Calculated properties

Within transition-state theory on r²SCAN+rVV10, the reaction Ir(acac)3 → Ir(acac)2* + acac* (Ir(acac)3 = tris(acetylacetonato)iridium) on Ru (0001), bare (1.57 nm² supercell, gas pressure 10 Pa) (remark: this method missed its lab check on sticking probabilities; crowded by its periodic images; the adsorbed molecule has a nearly broken bond; with estimated vibrations) is found to have a lg(A/s⁻¹) for the forward reaction of the adsorbed reactant, T = 250 °C of 13.6 and a log10(k/s⁻¹) from the adsorbed state at 250 °C of -0.5.
The reaction N-H* + Hf(OtBu)4 → N-Hf(OtBu)3* + tBuOH (Hf(OtBu)4 = tetrakis(tert-butoxo)hafnium) on (111) face of TiN with a complete NH adlayer in the bulk-continuation nitrogen sites (1.47 nm² supercell, gas pressure 10 Pa) was studied in transition-state theory on rev-vdW-DF2//r²SCAN+rVV10 (remark: this method missed its lab check on sticking probabilities; the saddle covers only part of the step), where its base-10 logarithm of the per-site net rate in s⁻¹ at 150 °C, assuming no competing reactions equals -7.4, its base-10 logarithm of the per-site net rate in s⁻¹ at 250 °C, assuming no competing reactions equals -7.1, its base-10 logarithm of the per-site net rate in s⁻¹ at 350 °C, assuming no competing reactions equals -6.9 and its base-10 logarithm of the per-site net rate in s⁻¹ at 450 °C, assuming no competing reactions equals -6.7.
The reaction MoOCl4 → MoOCl3* + Cl* on aminated monoclinic HfO2(001), with 3.8 bridging NH2 and 3.8 bridging OH per nm² (1.06 nm² cell) was studied in optB88-vdW//r²SCAN+rVV10 (remark: r2SCAN+rVV10 missed its lab check on barriers; the saddle may be that of another motion; the slab has a lower form), where its activation barrier from the adsorbed state equals 0.06 eV and its transition-state energy relative to the separated reactants equals -1.09 eV.
Within transition-state theory on optB88-vdW//r²SCAN+rVV10, the reaction OH* + Si(OH)(OtBu)3 → C12H27O4Si* + H2O (Si(OH)(OtBu)3 = tris(tert-butoxy)(hydroxy)silane) at a full inhibitor layer of (dimethylamino)trimethylsilane (bound by SiMe3(NMe2) + H* → SiC3H9* + C2H7N; 2.8 per nm²), less one molecule per cell, on amorphous SiO2 with 4.1 OH/nm² (1.45 nm² supercell, gas pressure 10 Pa) (remark: not checked against measurements; one patch of a glass that a learned potential made; the slab has a lower form; with estimated vibrations) is found to have a base-10 logarithm of the per-site net rate in s⁻¹ at 150 °C, assuming no competing reactions of -6.4, a base-10 logarithm of the per-site net rate in s⁻¹ at 250 °C, assuming no competing reactions of -5.8 and a base-10 logarithm of the per-site net rate in s⁻¹ at 350 °C, assuming no competing reactions of -5.4.
The reaction MoO2Cl2 → MoOCl2* + O* on W(110), with half a layer of O in threefold hollows (2×1) (1.13 nm² cell) was studied in r²SCAN+rVV10 (remark: this method missed its lab check on barriers; a higher saddle may lie on the way; a structure isn't fully relaxed; the path was followed in a higher electronic state), where its transition-state energy relative to the separated reactants equals -2.23 eV.
(tert-butylimido)tris(dimethylamido)tantalum adsorbed on Cu (111), bare (cell footprint 1.48 nm²) was studied in transition-state theory on r²SCAN+rVV10, where its Arrhenius activation energy of molecular desorption at 250 °C equals 1.94 eV, its log₁₀ of the Arrhenius prefactor for desorption of the intact molecule, in s⁻¹, at 250 °C equals 22.7, its log10 of the first-order rate constant for molecular desorption in s⁻¹ at 150 °C equals -0.5, its log10 of the first-order rate constant for molecular desorption in s⁻¹ at 250 °C equals 4.0, its log10 of the first-order rate constant for molecular desorption in s⁻¹ at 350 °C equals 7.0 and its log10 of the first-order rate constant for molecular desorption in s⁻¹ at 450 °C equals 9.1.